HSE06 ΔSCF on r2SCAN+rVV10 geometries predicts that a C atom (in a molecule with no bond to the surface; bonded to 2 H, O and C) of intact adsorbed EtOH on hydroxylated α-cristobalite SiO2(101) (single silanols, 4.9 OH/nm²) (coverage 0.61 per nm²) (remark: its lab check passed, but had no case like this) has a C 1s binding energy (referenced to the vacuum level of the adsorbate-free surface, calibrated to one measured line) of 292.64 eV.
PW6B95-D3(BJ)//ωB97X-D3(BJ) predicts that the gas-phase reaction between MoO2F2 and N2H4 yielding the addition product MoO(NH2NH)(OH)F2 (remark: not checked against measurements) has a ΔH of reaction at 298 K of -56.6 kJ/mol.